{"compound": "BiCo3O8", "space_group": "P2_1, No. 4", "method": "r²SCAN+U", "m*_DOS (electrons) [m_0]": 7.7, "300 K effective density of conduction-band states N_C [cm^-3]": 5.4e+20, "spacing of the two lowest conduction bands in the spin channel of the CBM [eV]": 0.09, "effective mass of holes [m_0]": 19, "hole DOS mass m_dh [m_0]": 11, "300 K effective density of valence-band states N_V [cm^-3]": 8.6e+20}